DFT results

| Crystal | Symmetry | System | Functional | Elastic strain energy [meV atom⁻¹] | Average in-plane stress (tensile positive) [GPa] |
|---|---|---|---|---|---|
| Ti-Ta-Mo compound TiTa3Mo4 | Cmm2, orthorhombic | (010) biaxial strain, ε = +0.5% | PET-OMat-S (machine-learned potential) | 0.728 | 1.324 |
| Mg3Al3InSc2O12 | Cm, monoclinic | (001) biaxial strain, ε = +1.5% | DFT-r2SCAN | 4.328 | 4.391 |